Relaxed structures from a DFT study of Cr on Si's site at the threading edge (a-type) dislocation in SiC (P63mc)

They can include metastable forms and reference structures, such as a clean host or a free molecule. Learned potentials proposed many of the starting structures, and made any amorphous part.

The defect in the dipole's cell (C240CrSi239, charge +2), relaxed in r2SCAN:
480
Lattice="13.9724 -16.1839 0.0157 16.7774 16.1839 -0.0009 0 0 10.0766" pbc="T T T"
Si 19.748 -5.764 0.012
Si 3.005 -3.266 0.007
Si 8.906 -3.327 0.009
Si 11.858 -3.199 0.008
Si 24.561 -3.074 0.014
Si 9.956 -0.525 0.007
Si 26.484 -0.42 0.014
Si 19.164 -0.268 0.048
Si 23.301 -0.349 0.049
Si 4.048 2.107 0.012
Si 7.655 2.093 0.024
Si 10.859 2.237 0.004
Si 25.469 2.34 0.019
Si 22.559 2.572 0.025
Si 9.014 4.904 0.003
Si 21.182 5.215 0.017
Si 19.649 7.737 0.005
Si 22.727 7.699 0.006
Si 18.168 10.35 0.002
Si 16.804 13.047 0.001
Si 13.737 13.075 -0.001
Si 4.805 -0.771 0.076
Si 7.115 -0.8 0.111
C 19.716 2.602 1.837
C 14.837 -13.966 1.9
C 13.493 -11.274 1.899
C 16.626 -11.315 1.909
C 10.426 -11.247 1.89
C 8.998 -8.59 1.883
C 12.039 -8.602 1.893
C 15.118 -8.589 1.901
C 18.234 -8.573 1.907
C 21.333 -8.552 1.91
C 7.484 -6.006 1.877
C 10.506 -5.96 1.887
C 13.535 -5.903 1.895
C 16.623 -5.846 1.9
C 22.894 -5.77 1.907
C 19.759 -5.742 1.912
C 5.957 -3.471 1.85
C 8.91 -3.363 1.885
C 3.017 -3.262 1.888
C 11.86 -3.224 1.896
C 14.897 -3.166 1.897
C 18.032 -3.058 1.903
C 24.597 -3.086 1.909
C 21.366 -2.967 1.892
C 7.299 -0.758 1.937
C 4.674 -0.681 1.926
C 1.826 -0.492 1.876
C 10.043 -0.546 1.887
C 12.989 -0.459 1.891
C 16.01 -0.395 1.895
C 26.498 -0.412 1.9
C 29.572 -0.443 1.898
C 23.393 -0.318 1.915
C 18.998 -0.126 1.878
C 4.103 2.096 1.897
C 7.511 2.055 1.905
C 10.788 2.21 1.894
C 13.893 2.294 1.883
C 25.481 2.308 1.886
C 28.505 2.252 1.893
C 16.861 2.4 1.864
C 22.59 2.486 1.869
C 5.82 4.809 1.895
C 8.982 4.879 1.902
C 12.109 4.969 1.892
C 15.161 5.038 1.882
C 24.193 5.034 1.878
C 18.151 5.121 1.872
C 21.181 5.142 1.885
C 10.471 7.664 1.894
C 13.562 7.698 1.888
C 16.607 7.724 1.882
C 19.649 7.698 1.88
C 22.723 7.654 1.88
C 21.198 10.22 1.875
C 18.172 10.335 1.884
C 12.049 10.384 1.89
C 15.131 10.381 1.886
C 16.808 13.034 1.887
C 13.749 13.064 1.888
Si 13.208 -14.859 2.527
Si 11.922 -12.156 2.525
Si 15.018 -12.184 2.524
Si 10.502 -9.482 2.525
Si 13.567 -9.491 2.527
Si 16.67 -9.497 2.527
Si 19.789 -9.519 2.527
Si 9.002 -6.851 2.524
Si 5.947 -6.809 2.523
Si 12.033 -6.832 2.525
Si 15.097 -6.786 2.526
Si 18.212 -6.725 2.528
Si 21.323 -6.697 2.533
Si 7.456 -4.288 2.516
Si 4.447 -4.244 2.516
Si 10.425 -4.208 2.522
Si 13.417 -4.118 2.524
Si 16.514 -4.037 2.525
Si 22.957 -3.956 2.547
Si 26.13 -4.015 2.537
Si 19.712 -3.875 2.54
Si 5.978 -1.77 2.511
Si 8.732 -1.618 2.522
Si 3.187 -1.501 2.534
Si 11.582 -1.439 2.521
Si 14.578 -1.379 2.514
Si 17.703 -1.262 2.504
Si 24.881 -1.32 2.544
Si 27.987 -1.349 2.53
Si 5.716 0.974 2.472
Si 9.293 1.174 2.506
Si 2.369 1.255 2.506
Si 12.449 1.315 2.513
Si 15.482 1.386 2.507
Si 23.927 1.445 2.531
Si 26.923 1.359 2.525
Si 18.398 1.533 2.481
Si 4.21 3.91 2.502
Si 7.424 3.889 2.502
Si 10.599 4.012 2.512
Si 13.686 4.086 2.514
Si 25.651 4.086 2.522
Si 16.698 4.165 2.509
Si 22.657 4.245 2.531
Si 19.667 4.31 2.523
Si 8.93 6.712 2.518
Si 12.037 6.771 2.518
Si 15.1 6.812 2.518
Si 24.233 6.778 2.523
Si 18.123 6.855 2.52
Si 21.18 6.862 2.526
Si 19.662 9.425 2.522
Si 10.479 9.48 2.52
Si 13.584 9.482 2.519
Si 16.635 9.478 2.52
Si 15.25 12.15 2.52
Si 18.263 12.085 2.522
Si 17.054 14.806 2.516
Si 21.794 -1.259 2.633
Si 21.094 1.804 2.635
C 5.958 -1.859 4.328
C 13.25 -14.865 4.425
C 11.939 -12.167 4.421
C 15.033 -12.188 4.424
C 10.507 -9.495 4.415
C 13.573 -9.499 4.422
C 16.675 -9.499 4.429
C 19.792 -9.531 4.436
C 9.004 -6.866 4.407
C 5.943 -6.823 4.403
C 12.031 -6.846 4.416
C 15.094 -6.792 4.426
C 18.215 -6.728 4.434
C 21.326 -6.706 4.439
C 4.441 -4.273 4.388
C 7.456 -4.321 4.392
C 10.422 -4.235 4.406
C 13.4 -4.131 4.419
C 16.503 -4.043 4.43
C 26.144 -4.014 4.438
C 19.73 -3.858 4.442
C 8.759 -1.695 4.402
C 3.229 -1.523 4.409
C 11.541 -1.466 4.416
C 14.53 -1.403 4.412
C 28.031 -1.355 4.424
C 17.644 -1.304 4.404
C 21.881 -1.296 4.385
C 24.931 -1.306 4.436
C 5.656 1.055 4.416
C 9.27 1.174 4.423
C 2.402 1.259 4.417
C 12.401 1.304 4.419
C 26.966 1.348 4.418
C 15.432 1.374 4.411
C 23.971 1.415 4.416
C 18.339 1.558 4.399
C 21.13 1.665 4.377
C 4.212 3.92 4.412
C 7.415 3.862 4.416
C 10.586 4.001 4.416
C 13.671 4.07 4.414
C 25.661 4.068 4.414
C 16.685 4.154 4.407
C 22.674 4.219 4.407
C 19.661 4.282 4.401
C 8.925 6.698 4.42
C 12.035 6.759 4.417
C 15.097 6.802 4.412
C 18.121 6.843 4.404
C 21.178 6.844 4.403
C 24.237 6.767 4.408
C 19.66 9.41 4.4
C 10.486 9.466 4.423
C 13.59 9.477 4.416
C 16.641 9.471 4.408
C 15.269 12.143 4.413
C 18.279 12.074 4.402
C 17.101 14.792 4.412
C 22.97 -3.984 4.454
Si 14.876 -13.97 5.047
Si 13.514 -11.278 5.044
Si 16.636 -11.319 5.041
Si 10.448 -11.249 5.041
Si 9.003 -8.592 5.042
Si 12.046 -8.608 5.044
Si 15.121 -8.595 5.044
Si 18.235 -8.586 5.047
Si 21.332 -8.569 5.049
Si 7.481 -6.021 5.043
Si 10.501 -5.974 5.044
Si 13.525 -5.913 5.044
Si 16.614 -5.857 5.046
Si 19.76 -5.763 5.046
Si 5.953 -3.514 5.046
Si 8.9 -3.417 5.049
Si 3.043 -3.276 5.035
Si 11.83 -3.241 5.043
Si 14.864 -3.18 5.043
Si 18.015 -3.082 5.049
Si 4.79 -0.698 5.002
Si 12.914 -0.471 5.046
Si 29.641 -0.451 5.049
Si 15.902 -0.383 5.04
Si 23.402 -0.355 4.951
Si 26.567 -0.421 5.028
Si 7.503 2.013 5.041
Si 4.107 2.11 5.024
Si 10.759 2.204 5.039
Si 28.553 2.246 5.044
Si 13.849 2.284 5.041
Si 25.526 2.301 5.029
Si 16.812 2.404 5.046
Si 22.593 2.457 4.99
Si 19.743 2.553 5.03
Si 5.82 4.796 5.032
Si 8.972 4.855 5.029
Si 12.096 4.956 5.035
Si 15.146 5.03 5.037
Si 24.203 5.036 5.033
Si 18.146 5.112 5.039
Si 21.176 5.125 5.031
Si 10.472 7.644 5.035
Si 22.719 7.649 5.041
Si 13.562 7.689 5.037
Si 16.608 7.719 5.038
Si 19.646 7.693 5.038
Si 21.195 10.21 5.041
Si 18.182 10.33 5.037
Si 12.061 10.372 5.037
Si 15.145 10.374 5.038
Si 16.842 13.025 5.037
Si 13.783 13.056 5.035
Si 22.907 -5.8 5.054
Si 24.618 -3.095 5.051
Si 21.413 -2.977 5.051
Si 7.271 -1.017 5.097
Si 9.97 -0.563 5.064
Si 1.907 -0.501 5.056
Si 18.749 -0.077 5.099
C 23.236 -0.427 6.836
C 14.861 -13.967 6.942
C 13.503 -11.267 6.935
C 16.626 -11.312 6.937
C 10.445 -11.224 6.928
C 9 -8.576 6.923
C 12.043 -8.587 6.93
C 15.118 -8.586 6.938
C 18.233 -8.588 6.945
C 21.334 -8.564 6.949
C 7.486 -5.991 6.917
C 10.496 -5.943 6.925
C 13.527 -5.893 6.934
C 16.62 -5.849 6.942
C 19.747 -5.769 6.946
C 5.953 -3.493 6.907
C 3.035 -3.273 6.905
C 8.874 -3.346 6.915
C 11.825 -3.217 6.927
C 14.878 -3.161 6.934
C 18.024 -3.068 6.944
C 5.131 -0.781 6.876
C 6.775 -0.806 6.889
C 2.022 -0.508 6.938
C 9.821 -0.55 6.941
C 12.901 -0.468 6.931
C 29.651 -0.451 6.938
C 15.976 -0.411 6.919
C 26.537 -0.419 6.923
C 19.143 -0.307 6.875
C 4.105 2.112 6.927
C 7.591 2.086 6.938
C 10.809 2.225 6.935
C 13.896 2.292 6.931
C 28.542 2.255 6.936
C 16.889 2.372 6.927
C 25.551 2.368 6.922
C 22.589 2.546 6.874
C 19.785 2.576 6.899
C 5.831 4.788 6.933
C 9 4.892 6.925
C 12.118 4.979 6.927
C 15.172 5.035 6.924
C 18.169 5.119 6.917
C 24.189 5.06 6.916
C 21.186 5.19 6.904
C 10.473 7.67 6.931
C 13.567 7.706 6.927
C 16.614 7.73 6.921
C 19.647 7.72 6.914
C 22.724 7.684 6.916
C 21.194 10.232 6.913
C 18.177 10.345 6.916
C 12.045 10.398 6.931
C 15.138 10.391 6.925
C 16.833 13.038 6.92
C 13.752 13.077 6.926
C 22.879 -5.763 6.956
C 24.562 -3.056 6.954
C 21.292 -2.95 6.96
Si 4.578 -2.488 7.547
Si 20.3 0.932 7.545
Si 16.522 -13.112 7.571
Si 13.365 -13.041 7.569
Si 12.001 -10.351 7.566
Si 15.087 -10.388 7.566
Si 18.229 -10.441 7.568
Si 8.97 -10.3 7.568
Si 7.489 -7.698 7.565
Si 10.525 -7.696 7.565
Si 13.573 -7.683 7.565
Si 16.665 -7.675 7.566
Si 19.774 -7.634 7.568
Si 5.956 -5.174 7.564
Si 8.965 -5.088 7.568
Si 11.973 -5.001 7.563
Si 15.031 -4.964 7.564
Si 18.14 -4.898 7.565
Si 24.474 -4.881 7.573
Si 21.302 -4.83 7.571
Si 7.343 -2.542 7.57
Si 10.253 -2.329 7.565
Si 13.269 -2.258 7.562
Si 16.353 -2.206 7.562
Si 22.972 -2.173 7.579
Si 26.217 -2.2 7.572
Si 19.551 -2.105 7.551
Si 3.754 0.342 7.568
Si 8.095 0.336 7.587
Si 0.552 0.449 7.561
Si 11.248 0.451 7.57
Si 14.318 0.518 7.568
Si 28.206 0.496 7.572
Si 17.33 0.631 7.58
Si 25.251 0.658 7.596
Si 5.842 2.921 7.571
Si 9.132 3.086 7.56
Si 12.288 3.19 7.561
Si 27.111 3.217 7.569
Si 15.327 3.266 7.565
Si 18.268 3.393 7.558
Si 24.161 3.358 7.577
Si 21.179 3.521 7.576
Si 7.391 5.76 7.555
Si 10.525 5.851 7.556
Si 13.616 5.919 7.558
Si 16.643 5.98 7.559
Si 19.655 6.013 7.562
Si 22.709 5.984 7.567
Si 21.186 8.526 7.561
Si 8.905 8.572 7.558
Si 12.017 8.592 7.557
Si 15.094 8.618 7.558
Si 18.138 8.605 7.558
Si 19.724 11.168 7.557
Si 13.623 11.288 7.556
Si 16.697 11.269 7.556
Si 18.416 13.905 7.556
Si 15.364 13.96 7.555
Cr 22.848 1.003 7.786
C 8.951 -10.302 9.447
C 7.492 -7.69 9.443
C 5.96 -5.147 9.435
C 8.982 -5.074 9.45
C 4.52 -2.475 9.429
C 7.401 -2.502 9.435
C 3.558 0.367 9.436
C 8.295 0.373 9.443
C 17.472 0.607 9.443
C 20.425 0.894 9.422
C 15.373 3.275 9.444
C 24.089 3.336 9.439
C 18.298 3.399 9.42
C 21.199 3.54 9.429
C 16.656 5.986 9.442
C 19.663 6.02 9.439
C 22.717 5.986 9.441
C 21.192 8.531 9.442
C 15.092 8.625 9.449
C 18.136 8.608 9.445
C 19.71 11.171 9.446
C 16.68 11.278 9.45
C 18.364 13.916 9.447
C 15.317 13.971 9.45
C 14.417 -15.725 9.46
C 16.486 -13.104 9.473
C 13.312 -13.037 9.463
C 11.976 -10.354 9.458
C 15.07 -10.383 9.467
C 18.227 -10.44 9.475
C 10.524 -7.69 9.452
C 13.571 -7.677 9.461
C 16.668 -7.667 9.468
C 19.775 -7.616 9.475
C 11.988 -4.986 9.458
C 15.048 -4.951 9.462
C 18.153 -4.88 9.468
C 24.466 -4.868 9.472
C 21.307 -4.8 9.475
C 10.304 -2.305 9.453
C 13.319 -2.24 9.459
C 16.397 -2.185 9.463
C 26.183 -2.185 9.47
C 19.584 -2.066 9.475
C 22.994 -2.111 9.479
C 11.359 0.471 9.451
C 14.412 0.528 9.455
C 28.095 0.491 9.461
C 24.982 0.569 9.458
C 21.979 0.838 9.496
C 5.843 2.879 9.468
C 9.167 3.103 9.466
C 12.331 3.205 9.457
C 27.031 3.195 9.453
C 7.392 5.765 9.462
C 10.537 5.865 9.46
C 13.632 5.929 9.451
C 8.905 8.586 9.461
C 12.017 8.602 9.455
C 13.606 11.297 9.452
Si 14.812 -13.962 10.088
Si 13.484 -11.26 10.086
Si 16.611 -11.307 10.088
Si 10.423 -11.222 10.087
Si 8.999 -8.558 10.083
Si 12.038 -8.581 10.084
Si 15.113 -8.58 10.084
Si 18.232 -8.583 10.086
Si 21.333 -8.557 10.089
Si 7.486 -5.966 10.082
Si 10.506 -5.932 10.083
Si 13.536 -5.884 10.082
Si 16.625 -5.842 10.082
Si 22.877 -5.759 10.087
Si 5.953 -3.429 10.065
Si 14.904 -3.149 10.081
Si 18.041 -3.06 10.079
Si 21.294 -2.948 10.078
Si 1.897 -0.496 10.069
Si 12.975 -0.45 10.082
Si 16.037 -0.393 10.082
Si 29.582 -0.442 10.089
Si 13.942 2.306 10.075
Si 28.489 2.261 10.087
Si 16.933 2.384 10.066
Si 19.804 2.584 10.06
Si 5.831 4.786 10.072
Si 12.135 4.992 10.077
Si 15.187 5.049 10.074
Si 18.18 5.133 10.075
Si 24.186 5.083 10.084
Si 10.477 7.678 10.075
Si 13.571 7.713 10.075
Si 16.616 7.738 10.077
Si 21.199 10.254 10.08
Si 12.043 10.398 10.074
Si 15.13 10.396 10.076

The defect in the dipole's cell (C240CrSi239, charge +2, net moment 2 μB), relaxed in r2SCAN:
480
Lattice="13.9724 -16.1839 0.0157 16.7774 16.1839 -0.0009 0 0 10.0766" pbc="T T T"
Si 14.817 -13.962 0.016
Si 13.485 -11.264 0.014
Si 16.612 -11.303 0.014
Si 10.424 -11.234 0.017
Si 9.001 -8.567 0.012
Si 12.036 -8.589 0.011
Si 7.486 -5.974 0.008
Si 10.504 -5.938 0.008
Si 3.01 -3.27 0.009
Si 8.905 -3.332 0.01
Si 24.585 -3.059 0.013
Si 9.949 -0.524 0.006
Si 26.514 -0.408 0.025
Si 29.599 -0.442 0.018
Si 4.05 2.11 0.014
Si 7.649 2.099 0.023
Si 25.478 2.32 0.026
Si 28.497 2.256 0.018
Si 22.587 2.583 0.035
Si 24.196 5.068 0.017
Si 21.19 5.206 0.012
Si 22.731 7.688 0.008
Si 21.203 10.247 0.004
Si 16.814 13.044 0.004
Si 13.752 13.076 0.002
Si 4.809 -0.772 0.078
Si 7.116 -0.802 0.112
Si 23.393 -0.314 0.054
C 18.991 -0.139 1.833
C 16.856 2.397 1.848
C 19.735 2.569 1.812
C 14.844 -13.966 1.905
C 10.429 -11.253 1.9
C 13.497 -11.276 1.904
C 16.629 -11.31 1.911
C 9 -8.596 1.89
C 12.039 -8.607 1.897
C 15.118 -8.589 1.902
C 18.235 -8.562 1.907
C 21.333 -8.535 1.909
C 7.485 -6.012 1.88
C 10.506 -5.965 1.889
C 13.533 -5.905 1.895
C 16.62 -5.844 1.896
C 19.761 -5.721 1.909
C 22.894 -5.743 1.905
C 5.96 -3.473 1.852
C 8.911 -3.367 1.885
C 3.024 -3.266 1.89
C 11.856 -3.226 1.894
C 14.891 -3.166 1.892
C 18.026 -3.059 1.889
C 24.614 -3.073 1.91
C 21.374 -2.913 1.89
C 7.303 -0.76 1.937
C 4.68 -0.68 1.929
C 1.836 -0.494 1.879
C 10.04 -0.545 1.885
C 12.981 -0.457 1.885
C 15.999 -0.391 1.882
C 26.525 -0.413 1.914
C 29.587 -0.445 1.905
C 23.428 -0.309 1.93
C 4.106 2.099 1.9
C 7.507 2.059 1.904
C 10.778 2.214 1.89
C 28.515 2.249 1.903
C 13.883 2.298 1.875
C 25.495 2.305 1.901
C 22.608 2.495 1.888
C 5.821 4.819 1.895
C 8.978 4.89 1.9
C 12.103 4.977 1.888
C 15.158 5.037 1.875
C 24.198 5.027 1.893
C 18.155 5.107 1.863
C 21.189 5.13 1.883
C 22.726 7.645 1.884
C 10.468 7.679 1.892
C 13.563 7.7 1.885
C 16.611 7.717 1.879
C 19.653 7.689 1.878
C 21.202 10.214 1.877
C 18.178 10.329 1.884
C 12.055 10.391 1.889
C 15.138 10.378 1.886
C 16.818 13.03 1.89
C 13.763 13.063 1.893
Si 13.215 -14.86 2.535
Si 11.925 -12.161 2.535
Si 15.02 -12.184 2.529
Si 10.503 -9.49 2.532
Si 13.567 -9.495 2.53
Si 16.671 -9.493 2.528
Si 19.789 -9.508 2.526
Si 9.002 -6.859 2.528
Si 5.949 -6.819 2.526
Si 12.031 -6.839 2.527
Si 15.094 -6.788 2.525
Si 18.212 -6.714 2.525
Si 21.325 -6.678 2.529
Si 7.456 -4.295 2.518
Si 4.452 -4.25 2.518
Si 10.423 -4.214 2.523
Si 13.411 -4.121 2.521
Si 16.507 -4.04 2.518
Si 26.144 -4.008 2.538
Si 19.716 -3.852 2.532
Si 22.972 -3.923 2.535
Si 5.982 -1.772 2.513
Si 8.733 -1.623 2.522
Si 3.194 -1.504 2.537
Si 11.575 -1.441 2.517
Si 14.566 -1.38 2.505
Si 17.683 -1.271 2.472
Si 28.006 -1.349 2.542
Si 5.71 0.979 2.474
Si 9.282 1.174 2.504
Si 2.373 1.255 2.51
Si 12.436 1.319 2.506
Si 15.469 1.39 2.494
Si 26.934 1.358 2.542
Si 18.393 1.531 2.455
Si 4.21 3.915 2.504
Si 7.42 3.896 2.501
Si 10.591 4.019 2.508
Si 13.679 4.092 2.507
Si 25.657 4.077 2.538
Si 16.695 4.164 2.498
Si 19.677 4.294 2.502
Si 8.928 6.725 2.515
Si 12.034 6.781 2.514
Si 15.1 6.813 2.513
Si 18.128 6.847 2.514
Si 24.236 6.768 2.533
Si 21.183 6.851 2.526
Si 19.667 9.416 2.522
Si 10.481 9.499 2.517
Si 13.588 9.486 2.518
Si 16.641 9.473 2.519
Si 15.261 12.148 2.522
Si 18.271 12.079 2.523
Si 17.065 14.804 2.522
Si 24.917 -1.309 2.556
Si 21.8 -1.176 2.588
Si 23.948 1.454 2.551
Si 21.123 1.779 2.618
Si 22.666 4.239 2.552
C 5.958 -1.863 4.329
C 13.258 -14.866 4.434
C 11.942 -12.171 4.43
C 15.037 -12.187 4.429
C 10.507 -9.504 4.423
C 13.574 -9.502 4.426
C 16.678 -9.495 4.43
C 19.793 -9.519 4.435
C 9.002 -6.877 4.411
C 12.029 -6.853 4.418
C 5.944 -6.836 4.406
C 15.091 -6.794 4.424
C 18.216 -6.716 4.432
C 21.327 -6.683 4.436
C 4.444 -4.281 4.39
C 7.456 -4.329 4.394
C 10.418 -4.243 4.406
C 13.392 -4.136 4.416
C 16.493 -4.046 4.422
C 26.156 -4.01 4.439
C 22.969 -3.924 4.447
C 19.727 -3.831 4.438
C 8.755 -1.702 4.402
C 3.235 -1.527 4.411
C 11.528 -1.47 4.411
C 14.504 -1.407 4.401
C 28.053 -1.357 4.435
C 17.607 -1.322 4.364
C 24.966 -1.306 4.439
C 21.935 -1.245 4.398
C 5.658 1.058 4.418
C 9.259 1.175 4.421
C 2.409 1.259 4.421
C 12.383 1.307 4.412
C 26.973 1.347 4.434
C 15.407 1.38 4.398
C 23.981 1.423 4.431
C 18.309 1.562 4.37
C 21.129 1.633 4.379
C 4.214 3.924 4.414
C 7.411 3.869 4.415
C 10.577 4.008 4.412
C 13.659 4.078 4.407
C 25.664 4.058 4.43
C 16.675 4.157 4.396
C 22.669 4.192 4.43
C 19.664 4.264 4.38
C 8.922 6.712 4.418
C 24.234 6.749 4.417
C 12.028 6.772 4.414
C 15.094 6.804 4.407
C 18.123 6.833 4.397
C 21.178 6.828 4.404
C 19.663 9.4 4.4
C 10.48 9.493 4.421
C 13.592 9.48 4.415
C 16.646 9.465 4.406
C 15.281 12.139 4.414
C 18.286 12.068 4.403
C 17.114 14.789 4.417
Si 16.637 -11.317 5.044
Si 12.043 -8.616 5.049
Si 15.119 -8.597 5.046
Si 18.235 -8.578 5.046
Si 21.331 -8.555 5.048
Si 7.48 -6.031 5.046
Si 10.498 -5.983 5.046
Si 13.519 -5.919 5.043
Si 16.608 -5.859 5.043
Si 19.759 -5.749 5.044
Si 5.954 -3.521 5.048
Si 8.897 -3.424 5.05
Si 3.049 -3.281 5.037
Si 11.822 -3.245 5.041
Si 14.851 -3.185 5.038
Si 17.997 -3.084 5.038
Si 4.792 -0.7 5.004
Si 12.89 -0.468 5.042
Si 15.848 -0.373 5.035
Si 23.498 -0.318 5.032
Si 7.491 2.015 5.039
Si 4.108 2.112 5.026
Si 10.743 2.209 5.035
Si 13.826 2.291 5.033
Si 16.785 2.413 5.033
Si 19.72 2.541 5.01
Si 5.819 4.803 5.032
Si 8.965 4.864 5.027
Si 12.085 4.966 5.03
Si 15.136 5.035 5.03
Si 18.144 5.104 5.028
Si 21.178 5.11 5.035
Si 22.72 7.635 5.046
Si 10.466 7.662 5.033
Si 13.56 7.695 5.034
Si 16.61 7.714 5.034
Si 19.65 7.682 5.038
Si 21.198 10.201 5.042
Si 18.188 10.323 5.037
Si 12.067 10.383 5.038
Si 15.151 10.372 5.038
Si 16.852 13.023 5.04
Si 13.801 13.058 5.041
Si 14.879 -13.971 5.054
Si 10.447 -11.26 5.055
Si 13.514 -11.283 5.051
Si 9.001 -8.605 5.051
Si 22.902 -5.768 5.053
Si 24.646 -3.076 5.058
Si 21.399 -2.952 5.072
Si 7.27 -1.025 5.1
Si 9.959 -0.563 5.062
Si 1.915 -0.503 5.061
Si 29.657 -0.452 5.061
Si 26.6 -0.418 5.059
Si 18.624 -0.069 5.092
Si 28.556 2.242 5.058
Si 25.531 2.295 5.065
Si 22.594 2.432 5.053
Si 24.204 5.017 5.059
C 14.863 -13.967 6.947
C 13.503 -11.271 6.94
C 16.627 -11.308 6.939
C 10.438 -11.247 6.941
C 9.002 -8.585 6.93
C 12.039 -8.598 6.935
C 15.116 -8.587 6.939
C 18.234 -8.577 6.944
C 21.333 -8.547 6.946
C 7.484 -6.001 6.919
C 10.494 -5.95 6.927
C 13.522 -5.899 6.933
C 16.614 -5.849 6.939
C 19.751 -5.744 6.943
C 5.954 -3.499 6.909
C 8.871 -3.352 6.915
C 3.04 -3.279 6.907
C 11.817 -3.221 6.925
C 14.864 -3.165 6.927
C 18.006 -3.071 6.931
C 5.133 -0.783 6.878
C 6.772 -0.808 6.891
C 2.033 -0.509 6.943
C 9.807 -0.55 6.939
C 12.872 -0.467 6.926
C 29.669 -0.45 6.948
C 15.914 -0.41 6.912
C 26.573 -0.413 6.948
C 18.953 -0.316 6.867
C 23.506 -0.322 6.912
C 4.107 2.115 6.93
C 7.584 2.09 6.937
C 10.793 2.23 6.931
C 28.536 2.248 6.946
C 13.872 2.296 6.923
C 16.857 2.373 6.914
C 22.613 2.488 6.934
C 19.724 2.606 6.873
C 5.83 4.797 6.933
C 8.994 4.902 6.922
C 12.108 4.988 6.923
C 15.162 5.039 6.917
C 24.198 5.041 6.936
C 18.156 5.126 6.905
C 21.185 5.161 6.905
C 10.469 7.686 6.928
C 13.565 7.71 6.924
C 16.613 7.731 6.916
C 19.65 7.707 6.913
C 22.723 7.666 6.921
C 21.197 10.222 6.915
C 18.183 10.338 6.917
C 12.049 10.406 6.932
C 15.144 10.389 6.925
C 16.845 13.034 6.923
C 13.772 13.072 6.93
C 22.879 -5.733 6.952
C 24.585 -3.048 6.955
C 21.304 -2.882 6.964
C 25.513 2.307 6.95
Si 20.098 0.932 7.423
Si 4.58 -2.492 7.548
Si 19.519 -2.097 7.542
Si 18.229 3.409 7.544
Si 16.522 -13.111 7.574
Si 13.358 -13.047 7.576
Si 11.993 -10.367 7.572
Si 15.083 -10.391 7.569
Si 18.228 -10.434 7.569
Si 8.965 -10.316 7.576
Si 7.49 -7.712 7.568
Si 10.522 -7.704 7.569
Si 13.567 -7.691 7.566
Si 16.661 -7.675 7.565
Si 19.774 -7.619 7.567
Si 22.875 -7.592 7.571
Si 5.958 -5.181 7.566
Si 8.963 -5.096 7.57
Si 11.967 -5.007 7.563
Si 15.022 -4.969 7.561
Si 18.132 -4.896 7.558
Si 24.484 -4.863 7.573
Si 21.307 -4.794 7.572
Si 7.342 -2.546 7.571
Si 10.246 -2.331 7.564
Si 13.255 -2.259 7.558
Si 16.329 -2.206 7.553
Si 26.252 -2.186 7.577
Si 23.045 -2.093 7.583
Si 3.757 0.341 7.57
Si 8.087 0.338 7.587
Si 0.56 0.447 7.566
Si 11.228 0.454 7.567
Si 14.28 0.521 7.561
Si 28.206 0.484 7.581
Si 17.261 0.626 7.569
Si 25.146 0.563 7.594
Si 5.838 2.926 7.571
Si 9.121 3.093 7.557
Si 12.27 3.197 7.556
Si 27.078 3.18 7.581
Si 15.303 3.27 7.555
Si 24.128 3.317 7.59
Si 21.186 3.473 7.559
Si 7.387 5.772 7.554
Si 10.517 5.863 7.553
Si 13.608 5.925 7.553
Si 16.635 5.985 7.551
Si 19.658 5.997 7.559
Si 22.717 5.96 7.57
Si 21.19 8.514 7.562
Si 12.018 8.601 7.555
Si 15.096 8.619 7.555
Si 18.143 8.597 7.556
Si 19.729 11.162 7.558
Si 13.633 11.291 7.558
Si 16.704 11.266 7.557
Si 18.424 13.903 7.559
Si 15.381 13.961 7.559
Cr 22.285 0.802 7.749
C 20.5 0.869 9.344
C 7.494 -7.697 9.447
C 5.963 -5.151 9.437
C 4.524 -2.477 9.431
C 7.402 -2.503 9.436
C 3.567 0.369 9.438
C 8.291 0.377 9.442
C 11.35 0.476 9.447
C 14.4 0.532 9.447
C 17.462 0.608 9.429
C 15.365 3.277 9.435
C 18.299 3.39 9.406
C 21.211 3.534 9.419
C 13.628 5.932 9.446
C 16.656 5.981 9.435
C 19.666 6.012 9.437
C 22.723 5.975 9.445
C 21.196 8.523 9.443
C 15.096 8.622 9.447
C 18.14 8.602 9.443
C 19.715 11.166 9.447
C 18.373 13.914 9.45
C 14.433 -15.725 9.466
C 16.491 -13.101 9.477
C 13.318 -13.039 9.47
C 11.977 -10.36 9.464
C 15.071 -10.382 9.47
C 18.228 -10.43 9.475
C 8.956 -10.307 9.457
C 10.524 -7.695 9.456
C 13.569 -7.679 9.463
C 16.666 -7.664 9.467
C 19.776 -7.599 9.474
C 22.877 -7.579 9.474
C 8.981 -5.078 9.451
C 11.986 -4.987 9.457
C 15.043 -4.951 9.459
C 18.148 -4.875 9.46
C 24.475 -4.855 9.472
C 21.312 -4.773 9.475
C 10.301 -2.305 9.452
C 13.313 -2.238 9.454
C 16.388 -2.182 9.453
C 26.207 -2.184 9.476
C 19.577 -2.066 9.458
C 23.023 -2.08 9.485
C 28.124 0.488 9.473
C 25.035 0.551 9.489
C 5.844 2.888 9.469
C 9.16 3.111 9.464
C 12.321 3.211 9.451
C 27.037 3.185 9.466
C 24.107 3.333 9.458
C 7.39 5.779 9.461
C 10.532 5.876 9.457
C 12.019 8.609 9.453
C 13.616 11.297 9.454
C 16.687 11.274 9.451
C 15.332 13.969 9.454
C 22.047 0.86 9.605
Si 19.824 2.577 10.021
Si 15.112 -8.581 10.085
Si 18.232 -8.574 10.085
Si 21.333 -8.542 10.087
Si 13.531 -5.887 10.081
Si 16.621 -5.841 10.078
Si 19.75 -5.746 10.084
Si 22.884 -5.739 10.083
Si 5.956 -3.433 10.067
Si 11.852 -3.201 10.082
Si 14.896 -3.15 10.075
Si 18.033 -3.061 10.067
Si 21.319 -2.918 10.068
Si 1.907 -0.497 10.073
Si 12.964 -0.448 10.076
Si 16.025 -0.39 10.071
Si 19.179 -0.277 10.067
Si 10.848 2.243 10.077
Si 13.93 2.312 10.068
Si 16.927 2.387 10.052
Si 5.83 4.795 10.072
Si 9.009 4.915 10.077
Si 12.128 4.999 10.072
Si 15.183 5.051 10.067
Si 18.183 5.127 10.065
Si 10.477 7.691 10.072
Si 13.571 7.717 10.072
Si 16.619 7.734 10.073
Si 19.653 7.729 10.079
Si 18.174 10.345 10.079
Si 12.05 10.406 10.073
Si 15.138 10.394 10.076
